Simulation summary

niobium diboride (NbB2) [P6/mmm, No. 191], Os hopping between interstitial positions
functional: RPBE on r2SCAN geometries
remark: not checked against measurements
barrier to migration parallel to the (001) plane: 3.77 eV
upper bound on the migration barrier for three-dimensional diffusion: 4.11 eV
solution energy at the highest saddle point, relative to bulk Os: 10.97 eV
energy of the true interstitial relative to the lowest-energy configuration, in which it occupies a host site: 3.12 eV
migration barrier for purely interstitial diffusion, without occupying a host lattice site: 0.65 eV